Computed values

compound & symmetry & case & method & remark & result & measured \\
\hline
orthorhombic vanadium(III) orthophosphate & No. 63 & - & DFT-HSE06 & without scattering by spins & lattice thermal conductivity along a at 300 K by the Boltzmann equation in HSE06 25.31 W/(m K); lattice thermal conductivity along b at 300 K by the Boltzmann equation in HSE06 19.58 W/(m K); lattice thermal conductivity along c at 300 K by the Boltzmann equation in HSE06 18.94 W/(m K); mean lattice thermal conductivity with one isotope of each element at 300 K by the Boltzmann equation in HSE06 21.30 W/(m K); lattice thermal conductivity in its best direction at 300 K by the Boltzmann equation in HSE06 25.31 W/(m K) & - \\
SnIn4Se8 & No. 160 & - & r2SCAN+rVV10 & - & lattice thermal conductivity in its best direction at 300 K by the Boltzmann equation in r2SCAN 1.78 W/(m K) & - \\
BiNaO2 & No. 15 & - & DFT-HSE06 & - & complexity factor of the electrons in HSE06 1.2; electron mass in HSE06, in the lightest direction 0.32 mₑ; electron mass in HSE06, in the heaviest direction 1.01 mₑ; least vertical distance from the electrons' band to the next, near its edge, in HSE06 1.4 eV; assured complexity factor of the electrons in HSE06 1.2; assured density-of-states mass of the electrons in HSE06 0.54 mₑ & - \\
Sb8Se3S9 & No. 2 & - & HSE06 with spin-orbit coupling where it matters, at 300 K & - & density-of-states mass of the holes in HSE06 1.79 mₑ & - \\
In3Cu3O8 & No. 14 & - & r2SCAN+rVV10 & - & density 6.57 g/cm³; energy above competing phases 35 meV/atom; cohesive energy 4.42 eV/atom & - \\
Ru4Mg4Y5 & No. 87 & - & DFT-r2SCAN & - & phonon-limited resistivity at 300 K along the best direction in r2SCAN, with any correction for spin-orbit coupling 30.61 μΩ cm & - \\
CaScO4B & No. 62 & - & an optimally tuned hybrid (PBE-based) & - & calculated excess of the least direct gap over the band gap, by the optimally tuned hybrid 0.00 eV; tuned share of exact exchange at short range 27.5 %; spread of the Wannier function that it's tuned on 1.10 Å² & - \\
IrGdGe2 & No. 71 & - & DFT-r2SCAN & - & density 10.71 g/cm³; energy above competing phases -33 meV/atom; cohesive energy 5.57 eV/atom; states at Fermi level 0.30 per eV per atom & - \\
BiK3O4 & No. 2 & - & G₀W₀@r2SCAN & - & calculated excess of the least direct gap over the band gap by G0W0, before the exciton 0.03 eV & - \\
Ir2ZrSi & Pnma & - & DFT-r2SCAN & - & volume 15.6 Å³ per atom & - \\
Be2ZnTe3 & No. 44 & temperature: 300 & r2SCAN+rVV10 & - & lattice thermal conductivity along c at 300 K by the Boltzmann equation in r2SCAN 19.69 W/(m K) & - \\
zinc-blende gallium monoarsenide & - & - & r2SCAN+rVV10, without spin-orbit coupling, over all directions & - & mean electron effective mass 0.06 electron masses & electron mass 0.067 m_e (zinc blende, 0 K) \\